First-principles data

compound & space group & theory & remark & ΔE_mix vs. R-3m Y2Ga2Se and R-3m Y2In2Se [meV/atom] \\
\hline
Y4In3GaSe2 & #6 & DFT-LDA & doubtful: it includes the strain energy of another functional's geometry & 9.261 \\